* CdN$_2$Si (110) surface [I-42d], t$_{film}$ = 13.5 Å: HISS+SOC valence band maximum below the vacuum level 6.6 eV
* GeSiSn$_2$ (100) surface [Ama2], 8.5-Å-thick slab passivated with hydrogen: DFT-PBEsol valence band maximum below the vacuum level 4.5 eV
* CsRbS$_4$Sb$_2$ (100) surface [C2], t$_{film}$ = 19.7 Å: DFT-HSE06 valence band maximum below the vacuum level 5.0 eV
* Ag$_2$F$_5$Zn (110) surface [Cmcm], t$_{film}$ = 8.0 Å: r2SCAN+SOC valence band maximum below the vacuum level 6.8 eV
* F$_6$MgPb (11-20) surface [R-3], t$_{film}$ = 10.6 Å: r2SCAN+SOC valence band maximum below the vacuum level 9.7 eV
* C$_4$Mo$_2$SiZr (11-20) surface [P3m1], t$_{film}$ = 6.8 Å: DFT-HSE06 valence band maximum below the vacuum level 4.1 eV
* AlAsGa$_4$Sb$_4$ (010) surface [Cm], t$_{film}$ = 8.5 Å: TM valence band maximum below the vacuum level 4.7 eV
* Pd$_2$S$_3$Se [Pc], sheet, 1 monolayer: DFT-HSE06 valence band maximum below the vacuum level 6.0 eV
* Na4SnSe4 [P-421c], (001) surface, 14.5 Å film: DFT-r2SCAN valence band maximum below the vacuum level 5.9 eV
* Sc4GeO8 [C2/m], (100) surface, 15.1 Å film: DFT (LDA) valence band maximum below the vacuum level 8.2 eV
* In2Ga2P3As, (11-20) film, about 10 Å thick (on the ordered crystal's own axes): DFT-r2SCAN valence band maximum below the vacuum level 5.3 eV
* zirconium trisulphide (ZrS$_3$) [P2$_1$/m], sheet, 1 monolayer: DFT-PBEsol valence band maximum below the vacuum level 5.9 eV
* AlO$_6$ScY$_2$ (010) surface [P2$_1$/c], t$_{film}$ = 11.1 Å: DFT (LDA) valence band maximum below the vacuum level 6.4 eV
* CsHO (100) surface [Pnma], t$_{film}$ = 4.4 Å: DFT-HSE06 valence band maximum below the vacuum level 4.5 eV
* Cl$_4$Cu$_2$KLi (001) surface [I222], t$_{film}$ = 12.0 Å: HISS valence band maximum below the vacuum level 6.9 eV
* HfSe$_4$Te [P2/m], sheet, 2-layer-thick film: rVV10 valence band maximum below the vacuum level 5.8 eV
* AsCsCu (010) surface [C2/m], t$_{film}$ = 4.1 Å: DFT-r2SCAN valence band maximum below the vacuum level 2.9 eV
* Hg$_4$MgTe$_5$ (010) surface [R3m], t$_{film}$ = 9.2 Å: DFT-r2SCAN valence band maximum below the vacuum level 5.3 eV
* GaInSe$_2$ [Imm2], sheet, 1 monolayer: HSE06+D3 valence band maximum below the vacuum level 6.3 eV
* BaGaGeH (11-20) surface [P3m1], t$_{film}$ = 10.8 Å: r2SCAN+D3(BJ) valence band maximum below the vacuum level 3.6 eV
* MgCdHgTe3 [Cm], (010) surface, 9.2 Å film: DFT (LDA) valence band maximum below the vacuum level 5.5 eV
* Ag$_2$CdP$_2$S$_6$ [C2/c], sheet, 1 monolayer: HLE17 valence band maximum below the vacuum level 7.6 eV
* S$_3$SeSnZr [Pmn2$_1$], sheet, 1 monolayer: rVV10 (remark: doubtful) valence band maximum below the vacuum level 6.4 eV
* B$_2$GaP$_3$ (100) surface [Imm2], t$_{film}$ = 5.1 Å: N12 valence band maximum below the vacuum level 5.4 eV
* AgN2NaO4(100) slab [Fdd2], 9.6 Å film: DFT-PBEsol valence band maximum below the vacuum level 5.6 eV
* Ag$_2$GeS$_2$Te (100) surface [Imm2], t$_{film}$ = 4.1 Å: HISS valence band maximum below the vacuum level 6.2 eV
* AgPRb$_2$S$_4$ (100) surface [P-1], t$_{film}$ = 11.5 Å: DFT-r2SCAN valence band maximum below the vacuum level 4.3 eV
* InSiTe3, sheet: DFT (LDA) valence band maximum below the vacuum level 5.5 eV
* ZrS2Br2 [P-1], sheet, 2 layers: rVV10 valence band maximum below the vacuum level 6.2 eV
* Cu$_2$MoSe$_4$ [I-42m], sheet, 1 monolayer: DFT-HSE06 valence band maximum below the vacuum level 5.8 eV
* BBiCaS$_4$ [C2/m], sheet, 2-layer-thick film: TASK valence band maximum below the vacuum level 6.3 eV
* KO$_2$Tl (11-20) surface [R-3m], t$_{film}$ = 3.4 Å: DFT-HSE06 valence band maximum below the vacuum level 5.3 eV